DFT results

Ti3PtSi4 (space group No. 6), biaxially strained by +0.8% in the (001) plane; DFT-PBEsol; calculated band gap: 0.0 eV
Fe2PtNi9 (space group No. 65); DFT-PBEsol; heat of formation: -0.1 eV per atom
In3NSb2 (space group No. 71); rev-vdW-DF2; heat of formation: 0.2 eV per atom
Pb3Sn3STe5 (space group No. 47); DFT-PBE; volume per atom: 33 A^3/atom
In3GaTe2Se2, sheet; PBE+D3 (remark: doubtful); valence band maximum below the vacuum level: 5.6 eV
TiMo3Fe8 (space group No. 156); PET-OMat-S (machine-learned potential); volume per atom: 12 A^3/atom
CdSSe4 (space group Pmn21), +0.8% uniaxial strain along [100]; PBE+D3(BJ); harmonic mean of the directional hole effective masses: 0.397 m_e; E(ε) − E(0): 0.257 meV per atom; uniaxial stress (+ tensile, − compressive): 0.375 GPa
ordered In0.5Ga0.25Al0.25Sb (space group No. 115); PBE0@PBE; calculated band gap: 1.4 eV